Calculated properties

Compound & System & Theory & Remark & ³⁵Cl nuclear quadrupole coupling constant e²qQ/h [MHz] & ∫(ρ↑ − ρ↓) dV over the atom's Voronoi cell [electrons] \\
\hline
baddeleyite (zirconium oxide) & O-site Cl, charge +2, spin 1/2, on the O site with 3 Zr at a mean 2.09 Å, about C1 symmetry, nucleus: Cl with 2 O at 2.40 to 2.60 Å and 4 Zr at 2.45 to 2.95 Å, part of the defect, 2.4 Å from the atom with the most spin & PBEsol on HSE06 geometries & this charge is never the stable one & -20.2 & 0.184 \\
4H-carborundum & C-site Cl, 4H polytype, charge 0, spin 1/2, on the hexagonal site of C, about Cs symmetry, nucleus: Cl with 3 Si at 2.20 to 2.51 Å, part of the defect, 2.51 Å from the atom with the most spin & PBEsol on HSE06 geometries & - & 18.5 & 0.016 \\